At the HSE06-D3(BJ)//r2SCAN+rVV10 level, the etch step (*O)2SiF2 + HF(g) + HF(g) → (*O)SiF3 + *OH + HF(g) (HF breaking the Si-O back bond, with a second HF as the proton's relay) on α-quartz SiO2(0001) with 9.7 F per nm² (1.44 nm² cell) (remark: not checked against measurements) shows an energy change on co-adsorbing the two unreacted molecules (negative means bound) of -0.50 eV, an energy of reaction for infinitely separated reactants and products of 0.03 eV, a ΔE_r for the most favorable site identified (isolated reactants → isolated products) of -0.28 eV and a relative energy of the adsorbed product state (separated reactants = 0) of -0.21 eV.